Crystal; Symmetry; Case; Theory; Remark; Result
Pt2CuAgGa4; Pm, #6; on the lattice of Pt2AgAuGa4; HSE12s; -; electronic density of states near the Fermi level (within about 0.2 eV) 0.235 states/eV per atom
ZrTi2PdNi3P4; Pm, #6; -1.5% biaxial strain in the (001) plane; DFT-PBEsol; -; theoretical band gap Eg 0.00 eV
Mn2Co3Si; P6_3/mmc, #194; on the lattice of Ti2Co3Si; MACE-MPA-0 (machine-learned potential); -; "C44 60.44 GPa; Poisson's ratio from the Hill-averaged bulk and shear moduli 0.270; aggregate compressional wave velocity VP 5.530 km s⁻¹; transverse sound velocity vt of the polycrystalline aggregate 3.102 km s⁻¹; ΘD (elastic) 445.7 K"
SrMnIn3; Pm-3m, #221; -1% uniaxial strain along [001]; HLE16; -; max. atomic spin moment ms 3.679 Bohr magnetons
ZrTiPd2; P4/mmm, #123; -1.5% biaxial strain in the (001) plane, other dimensions held; DFT (r2SCAN); -; "electronic density of states near the Fermi level (within about 0.2 eV) 0.829 states/eV per atom; average Fermi velocity 4.080 10⁵ m/s; total energy per atom referenced to zero strain 7.825 meV atom⁻¹; average in-plane stress (σxx + σyy)/2 (tensile > 0) -5.091 GPa"
Sr2HfPtO6; C2/m, #12; at 5 GPa; hybrid DFT (HSE06); -; "first-shell Sr bond distance (max.) 3.153 Å; relative volume change -2.512 %"
Ca8Pt; Fm-3m, #225; -; SG4; -; lowest optical phonon frequency at Γ (imaginary shown as negative) 64.55 cm-1
PtN2O2; R-3m; -; r2SCAN+D3(BJ); doubtful: two programs disagree under rev-vdW-DF2; unit cell dimension c 23.55 Å